Computed values

BrO4Rb (Pnma) by DFT (r2SCAN) → heat of formation -0.46 eV/atom
Al5AsGaP5 (P1) by r²SCAN+D3(BJ)-ATM → heat of formation -0.67 eV/atom
CdMg4ZnZr4 (Cmmm) by SG4 → heat of formation -0.06 eV/atom
CoFeTe4 (P2/m) by hybrid DFT (HSE06) (remark: doubtful: it includes the strain energy of another functional's geometry) → heat of formation -0.13 eV/atom
Hf3B2 (P4/mbm) by PET-OMat-S (machine-learned potential) → heat of formation -0.44 eV/atom
AuMgSr (Pnma) by hybrid DFT (HSE06) (remark: doubtful: it includes the strain energy of another functional's geometry) → heat of formation -0.58 eV/atom
Bi2S2Se (Immm) by DFT (LDA) (remark: doubtful: it includes the strain energy of another functional's geometry) → heat of formation -0.27 eV/atom
Ag2S3Te (Cc) by DFT (r2SCAN) → heat of formation -0.11 eV/atom